Relaxed structures from a DFT study of In on P's site at the P core of the 90° Shockley partial in InP (F-43m)

They can include metastable forms and reference structures, such as a clean host or a free molecule. Learned potentials proposed many of the starting structures, and made any amorphous part.

The defect in the dipole's cell (In289P287, charge -1, net moment 1 μB), relaxed in r2SCAN:
576
Lattice="20.4103 -20.5032 0.021 22.9027 20.5032 -0.0398 0 0 16.707" pbc="T T T"
P 11.414 -10.678 0.022
P 21.129 -7.266 0.004
P 28.313 -7.249 -0.002
In 8.953 -6.368 0.015
In 23.537 -6.399 0.001
In 30.715 -6.398 0.015
P 37.719 -3.939 0.011
P 8.853 -3.812 0.015
P 23.67 -3.841 0.001
P 30.802 -3.833 0
In 3.973 -2.975 0.006
In 18.919 -2.991 -0.004
In 26.076 -2.959 -0.006
In 1.121 0.43 0.003
In 8.186 0.41 0.033
P 36.879 2.927 0.003
P 22.065 2.986 -0.013
In 39.288 3.849 -0.021
In 17.372 3.897 -0.008
In 24.485 3.86 -0.016
P 31.874 6.349 0.032
P 17.44 6.44 0
P 24.597 6.418 -0.01
In 34.299 7.236 -0.01
In 19.832 7.279 -0.01
In 27.019 7.263 -0.007
P 19.845 9.829 -0.003
P 27.054 9.826 -0.01
In 15.045 10.623 0.026
In 22.24 10.693 -0.014
In 29.475 10.681 0.001
P 22.191 13.25 -0.018
P 29.443 13.245 -0.017
In 17.405 14.021 -0.005
In 24.594 14.106 -0.023
In 19.662 17.487 -0.019
P 3.544 -0.438 0.067
In 31.854 3.758 0.076
P 15.019 13.169 0.082
In 14.53 0.595 0.194
In 33.216 -3.033 0.253
P 34.065 -0.613 1.056
In 12.045 0.599 1.46
P 12.748 -3.722 1.928
P 36.136 -0.646 1.853
In 12.67 -6.3 2.029
P 30.042 -0.479 2.005
In 25.305 0.455 2.029
P 11.418 3.043 2.012
In 6.755 3.902 2.031
In 13.78 3.944 2.043
In 9.065 7.289 2.028
P 17.633 -17.507 2.097
In 20.04 -16.645 2.099
P 19.917 -14.091 2.094
P 27.083 -14.055 2.066
In 15.025 -13.273 2.099
In 22.322 -13.237 2.091
P 15.033 -10.692 2.094
P 22.288 -10.68 2.088
P 29.45 -10.672 2.075
In 31.86 -9.888 2.082
In 10.214 -9.767 2.113
In 17.459 -9.828 2.095
In 24.687 -9.814 2.087
P 31.849 -7.351 2.084
P 17.51 -7.261 2.1
P 24.724 -7.259 2.084
P 10.23 -7.18 2.102
In 19.936 -6.408 2.094
In 27.125 -6.409 2.081
P 27.23 -3.853 2.072
P 5.23 -3.814 2.105
P 20.081 -3.848 2.1
In 36.554 -3.173 2.131
In 22.503 -2.97 2.086
In 29.63 -3.021 2.084
In 7.651 -2.911 2.14
In 15.272 -2.931 2.058
P 15.889 -0.444 2.113
P 22.881 -0.427 2.078
In 4.792 0.434 2.132
In 18.26 0.421 2.103
In 40.903 0.453 2.07
P 4.393 2.98 2.072
P 18.5 2.977 2.078
P 25.688 2.998 2.072
In 35.54 3.706 2.086
In 28.148 3.836 2.077
In 20.892 3.851 2.079
P 35.505 6.309 2.07
P 21.003 6.408 2.08
P 28.232 6.403 2.085
P 13.837 6.479 2.076
In 30.672 7.236 2.121
In 16.244 7.258 2.088
In 23.403 7.279 2.078
P 16.25 9.802 2.108
P 23.439 9.839 2.077
P 30.704 9.821 2.092
In 18.641 10.655 2.089
In 25.849 10.699 2.077
P 18.599 13.205 2.092
P 25.817 13.261 2.069
In 20.984 14.08 2.077
In 28.233 14.129 2.073
P 20.863 16.634 2.067
In 23.246 17.509 2.055
P 22.885 20.057 2.061
In 34.233 -6.533 2.211
P 33.021 2.889 2.232
P 7.244 -0.373 2.253
P 34.182 -3.998 2.378
In 32.353 0.42 2.667
P 12.306 -0.418 3.849
In 28.824 0.423 4.041
In 37.167 0.43 4.037
In 11.64 -2.884 4.087
P 26.427 -0.431 4.134
P 39.63 -0.44 4.085
P 14.914 2.972 4.117
P 7.872 3.109 4.142
In 39.297 3.843 4.137
In 10.262 3.944 4.112
P 10.254 6.486 4.118
P 24.455 16.647 4.147
In 19.667 17.52 4.144
P 21.234 -17.516 4.186
In 23.633 -16.656 4.186
P 16.28 -14.101 4.182
P 23.51 -14.102 4.18
In 18.7 -13.245 4.181
In 25.904 -13.245 4.172
P 11.419 -10.683 4.194
P 18.678 -10.685 4.178
P 25.856 -10.693 4.173
In 28.252 -9.863 4.167
In 13.831 -9.771 4.172
In 21.092 -9.828 4.176
P 21.14 -7.271 4.174
P 28.25 -7.323 4.172
P 13.856 -7.187 4.151
In 30.664 -6.584 4.179
In 16.305 -6.368 4.184
In 23.545 -6.398 4.17
In 9.032 -6.236 4.192
P 30.639 -4.063 4.159
P 37.741 -3.929 4.225
P 16.418 -3.805 4.191
P 23.683 -3.843 4.166
P 9.066 -3.63 4.199
In 3.953 -2.988 4.187
In 18.883 -2.969 4.181
In 26.09 -2.978 4.159
P 3.559 -0.445 4.181
P 19.321 -0.435 4.241
In 1.161 0.438 4.167
In 14.7 0.4 4.189
In 21.741 0.441 4.189
P 22.071 2.99 4.167
P 29.345 2.95 4.183
P 36.864 2.97 4.155
In 17.305 3.824 4.158
In 24.488 3.867 4.157
P 17.408 6.381 4.172
P 24.607 6.429 4.164
P 31.874 6.355 4.235
In 19.802 7.244 4.168
In 34.307 7.231 4.162
In 12.652 7.292 4.165
In 27.027 7.29 4.166
P 12.641 9.831 4.169
P 19.834 9.799 4.172
P 27.078 9.858 4.163
In 15.053 10.61 4.201
In 22.228 10.674 4.168
In 29.501 10.738 4.168
P 15.037 13.147 4.248
P 22.187 13.23 4.164
P 29.511 13.319 4.156
In 17.411 14.024 4.192
In 24.587 14.093 4.158
In 31.842 3.773 4.315
In 8.361 0.591 4.383
In 32.933 -3.126 4.455
P 32.24 -0.641 5.125
In 10.841 0.591 5.651
P 30.165 -0.627 5.959
P 36.157 -0.503 6.142
In 29.587 -3.122 6.239
In 40.854 0.436 6.173
In 25.328 0.465 6.24
P 11.427 3.04 6.175
P 25.675 3.009 6.25
In 20.877 3.842 6.25
In 13.816 3.859 6.221
In 28.119 3.857 6.243
P 13.831 6.415 6.236
In 9.066 7.283 6.22
P 25.809 13.245 6.246
In 20.987 14.089 6.249
In 28.223 14.106 6.241
P 20.861 16.647 6.233
In 23.245 17.523 6.234
P 22.88 20.074 6.209
P 17.611 -17.516 6.269
In 20.025 -16.658 6.273
P 19.906 -14.1 6.272
P 27.082 -14.061 6.275
In 15.071 -13.224 6.27
In 22.314 -13.247 6.269
P 15.053 -10.657 6.257
P 22.279 -10.688 6.268
P 29.45 -10.674 6.259
In 31.856 -9.873 6.284
In 10.216 -9.766 6.279
In 17.479 -9.815 6.265
In 24.677 -9.823 6.259
P 17.527 -7.256 6.256
P 24.708 -7.27 6.263
P 31.847 -7.334 6.292
P 10.23 -7.179 6.278
In 34.243 -6.534 6.346
In 19.952 -6.404 6.261
In 27.111 -6.44 6.264
In 12.669 -6.301 6.263
P 27.188 -3.888 6.261
P 5.211 -3.844 6.267
P 20.098 -3.85 6.254
P 12.734 -3.717 6.268
In 36.52 -3.051 6.272
In 22.521 -2.975 6.257
In 7.619 -2.92 6.267
In 15.237 -2.913 6.301
P 6.998 -0.432 6.318
P 22.923 -0.436 6.258
In 4.634 0.429 6.305
In 18.085 0.432 6.311
P 4.383 2.986 6.262
P 18.471 2.975 6.255
In 35.643 3.84 6.277
In 6.756 3.892 6.259
P 20.994 6.402 6.257
P 28.225 6.42 6.257
P 35.557 6.403 6.254
In 16.231 7.232 6.262
In 23.397 7.271 6.252
In 30.655 7.278 6.292
P 16.251 9.778 6.279
P 23.435 9.83 6.256
P 30.698 9.85 6.263
In 18.642 10.636 6.264
In 25.846 10.686 6.253
P 18.612 13.184 6.267
P 34.202 -3.992 6.448
P 15.629 -0.375 6.418
P 33.222 2.938 6.402
In 33.862 0.458 6.784
P 10.574 -0.435 8.026
In 29.089 0.433 8.199
In 37.365 0.397 8.192
In 25.895 -13.195 8.347
P 25.873 -10.646 8.349
In 28.277 -9.81 8.344
P 13.891 -7.23 8.327
In 16.331 -6.397 8.349
P 37.717 -3.937 8.342
P 16.475 -3.844 8.344
P 23.688 -3.836 8.349
In 18.919 -2.988 8.348
In 26.097 -2.954 8.347
In 11.27 -2.903 8.261
P 19.334 -0.454 8.339
P 39.758 -0.455 8.292
P 26.595 -0.423 8.253
In 21.732 0.443 8.319
P 36.884 2.934 8.347
P 7.931 2.984 8.324
P 22.06 2.99 8.339
P 29.383 2.98 8.299
P 14.993 3.108 8.335
In 10.29 3.898 8.275
In 17.37 3.899 8.349
In 24.48 3.868 8.338
In 39.294 3.85 8.329
P 10.252 6.445 8.301
P 24.595 6.424 8.344
In 12.653 7.252 8.324
In 19.83 7.278 8.35
In 34.304 7.253 8.344
P 12.646 9.794 8.338
P 27.054 9.829 8.346
In 22.24 10.693 8.345
P 22.193 13.249 8.342
P 29.444 13.248 8.339
In 17.405 14.019 8.344
In 24.596 14.106 8.335
P 24.47 16.661 8.323
In 19.658 17.494 8.322
P 21.223 -17.519 8.364
In 23.618 -16.654 8.366
P 16.282 -14.092 8.363
P 23.513 -14.094 8.359
In 18.701 -13.238 8.362
P 11.416 -10.665 8.373
P 18.676 -10.676 8.359
In 13.842 -9.8 8.352
In 21.09 -9.821 8.356
P 21.136 -7.262 8.356
P 28.305 -7.257 8.354
In 8.954 -6.367 8.371
In 23.545 -6.395 8.353
In 30.708 -6.425 8.372
P 30.781 -3.863 8.362
P 8.854 -3.811 8.371
In 3.977 -2.976 8.364
P 3.547 -0.439 8.427
In 1.126 0.431 8.37
In 8.188 0.409 8.389
In 31.864 3.799 8.428
P 17.439 6.441 8.355
P 31.875 6.378 8.37
In 27.018 7.267 8.35
P 19.846 9.828 8.358
In 15.051 10.599 8.366
In 29.474 10.685 8.359
P 15.028 13.14 8.4
In 33.189 -3.089 8.597
In 14.528 0.597 8.552
P 33.938 -0.626 9.182
In 12.045 0.599 9.818
P 35.988 -0.639 10.098
P 12.749 -3.72 10.283
P 30.037 -0.472 10.342
In 25.328 0.453 10.325
P 17.626 -17.508 10.449
P 19.914 -14.093 10.448
P 27.082 -14.055 10.42
In 22.32 -13.238 10.446
P 15.037 -10.685 10.446
P 22.287 -10.681 10.442
P 29.445 -10.675 10.429
In 31.853 -9.891 10.441
In 17.463 -9.824 10.449
In 24.686 -9.814 10.442
P 31.84 -7.354 10.449
P 24.722 -7.26 10.439
In 19.939 -6.405 10.445
In 27.122 -6.406 10.438
In 12.671 -6.299 10.384
P 27.232 -3.853 10.431
P 20.086 -3.846 10.448
In 36.539 -3.145 10.441
In 22.509 -2.969 10.431
In 29.627 -3 10.444
In 15.273 -2.93 10.412
P 22.896 -0.426 10.4
In 40.853 0.445 10.406
P 4.394 2.98 10.428
P 11.418 3.043 10.368
P 18.5 2.979 10.435
P 25.7 2.996 10.409
In 35.528 3.729 10.418
In 28.166 3.823 10.421
In 6.755 3.902 10.386
In 13.78 3.944 10.4
In 20.893 3.85 10.436
P 35.513 6.328 10.419
P 21.003 6.407 10.438
P 28.24 6.394 10.428
P 13.837 6.478 10.433
In 9.063 7.287 10.382
In 16.244 7.259 10.444
In 23.404 7.278 10.437
P 23.44 9.838 10.435
P 30.706 9.819 10.446
In 18.637 10.66 10.444
In 25.85 10.697 10.435
P 18.593 13.212 10.446
P 25.819 13.259 10.427
In 20.978 14.087 10.43
In 28.234 14.128 10.431
P 20.85 16.642 10.415
In 23.235 17.513 10.407
P 22.85 20.059 10.407
In 20.035 -16.647 10.453
In 15.031 -13.264 10.452
In 10.215 -9.766 10.47
P 17.513 -7.258 10.452
P 10.232 -7.179 10.457
In 34.247 -6.608 10.533
P 5.231 -3.815 10.464
In 7.652 -2.912 10.497
P 15.891 -0.443 10.468
In 4.795 0.435 10.49
In 18.262 0.423 10.459
P 33.038 2.911 10.53
In 30.679 7.234 10.479
P 16.247 9.803 10.463
P 7.247 -0.373 10.609
P 34.218 -4.085 10.658
In 32.415 0.406 10.959
P 12.309 -0.419 12.206
In 11.642 -2.885 12.442
P 39.563 -0.438 12.416
In 28.767 0.424 12.378
In 37.062 0.421 12.376
P 21.231 -17.517 12.539
In 23.63 -16.655 12.539
P 16.274 -14.11 12.534
P 23.509 -14.101 12.534
In 18.693 -13.251 12.534
In 25.903 -13.241 12.526
P 11.42 -10.686 12.548
P 18.675 -10.69 12.531
P 25.858 -10.689 12.528
In 28.255 -9.853 12.522
In 13.831 -9.772 12.526
In 21.088 -9.832 12.53
P 21.135 -7.275 12.527
P 28.253 -7.311 12.529
P 13.858 -7.187 12.505
In 30.661 -6.536 12.537
In 16.307 -6.368 12.536
In 23.539 -6.401 12.524
In 9.032 -6.239 12.548
P 30.658 -4.007 12.535
P 16.422 -3.804 12.543
P 23.673 -3.847 12.517
In 3.947 -2.987 12.54
In 18.888 -2.969 12.531
In 26.079 -2.977 12.513
P 3.547 -0.444 12.53
P 26.371 -0.431 12.452
In 1.144 0.436 12.509
In 14.704 0.399 12.545
In 21.766 0.434 12.529
P 29.354 2.944 12.526
P 14.916 2.972 12.472
P 22.08 2.984 12.517
P 36.837 2.969 12.493
P 7.873 3.11 12.497
In 17.306 3.827 12.514
In 39.277 3.829 12.487
In 10.262 3.946 12.466
In 24.502 3.852 12.505
P 17.407 6.385 12.53
P 24.615 6.417 12.515
P 10.254 6.488 12.473
In 19.802 7.246 12.524
In 34.305 7.226 12.518
In 12.651 7.296 12.521
In 27.036 7.277 12.516
P 12.641 9.835 12.525
P 19.83 9.802 12.527
P 27.082 9.848 12.516
In 22.225 10.676 12.522
In 29.505 10.729 12.526
P 22.181 13.233 12.516
P 29.513 13.312 12.512
In 17.398 14.047 12.537
In 24.582 14.094 12.511
P 24.447 16.649 12.499
In 19.644 17.528 12.488
P 37.712 -3.903 12.557
P 9.068 -3.632 12.554
P 19.338 -0.437 12.588
P 31.879 6.333 12.584
In 15.055 10.61 12.561
P 15.034 13.147 12.607
In 33.042 -3.199 12.715
In 8.364 0.593 12.738
In 31.873 3.734 12.657
In 32.223 -0.571 13.581
In 10.843 0.593 14.006
P 29.834 -0.579 14.437
In 40.825 0.429 14.503
P 11.428 3.042 14.529
P 22.861 20.075 14.549
P 17.596 -17.521 14.62
In 20.014 -16.665 14.623
P 19.901 -14.106 14.625
P 27.084 -14.057 14.628
In 22.309 -13.252 14.623
In 15.068 -13.229 14.623
P 15.051 -10.66 14.61
P 22.274 -10.695 14.622
P 29.453 -10.666 14.612
In 31.855 -9.853 14.636
In 10.217 -9.773 14.634
In 17.476 -9.818 14.618
In 24.672 -9.83 14.613
P 17.525 -7.259 14.61
P 24.694 -7.28 14.618
P 31.852 -7.312 14.642
P 10.231 -7.185 14.632
In 19.948 -6.407 14.614
In 27.094 -6.449 14.621
In 12.669 -6.303 14.617
P 20.093 -3.853 14.608
P 27.159 -3.908 14.618
P 5.208 -3.845 14.617
P 12.737 -3.719 14.622
In 29.537 -3.081 14.614
In 22.516 -2.979 14.609
In 36.542 -3.03 14.645
In 7.617 -2.92 14.619
P 36.233 -0.487 14.581
P 22.922 -0.441 14.613
In 25.331 0.456 14.596
P 4.384 2.987 14.613
P 18.477 2.973 14.607
P 25.684 3 14.604
In 20.885 3.836 14.6
In 28.132 3.846 14.592
In 35.619 3.824 14.631
In 6.756 3.896 14.612
In 13.817 3.861 14.575
P 13.832 6.418 14.589
P 20.999 6.397 14.608
P 28.231 6.411 14.611
P 35.558 6.394 14.609
In 16.229 7.242 14.62
In 9.067 7.29 14.573
In 23.403 7.264 14.601
In 30.667 7.253 14.648
P 16.246 9.79 14.646
P 23.436 9.825 14.606
P 30.702 9.832 14.619
In 18.637 10.647 14.614
In 25.847 10.681 14.603
P 18.6 13.197 14.614
P 25.808 13.241 14.596
In 20.978 14.095 14.6
In 28.222 14.104 14.593
P 20.844 16.653 14.579
In 23.231 17.525 14.582
In 34.253 -6.524 14.716
In 15.24 -2.914 14.654
P 6.995 -0.432 14.668
In 4.63 0.429 14.652
In 18.101 0.428 14.661
P 34.223 -3.982 14.814
P 15.641 -0.377 14.77
P 33.223 2.904 14.773
In 33.94 0.388 15.393
P 10.572 -0.436 16.378
In 11.27 -2.904 16.613
In 28.972 0.446 16.6
In 37.447 0.403 16.605
In 10.29 3.901 16.628
P 21.22 -17.52 16.713
In 23.616 -16.654 16.717
P 16.28 -14.094 16.718
P 23.514 -14.095 16.711
In 18.699 -13.241 16.716
In 25.896 -13.193 16.7
P 18.672 -10.679 16.712
P 25.877 -10.644 16.702
In 13.838 -9.807 16.706
In 21.087 -9.825 16.71
In 28.282 -9.803 16.699
P 13.89 -7.236 16.682
In 16.329 -6.4 16.703
P 16.474 -3.846 16.699
P 19.341 -0.457 16.696
P 39.824 -0.459 16.668
P 26.515 -0.422 16.671
In 21.743 0.439 16.681
P 7.932 2.986 16.676
P 29.357 2.98 16.681
P 14.995 3.107 16.686
P 10.253 6.448 16.653
In 12.653 7.257 16.675
P 12.647 9.8 16.685
P 24.466 16.662 16.668
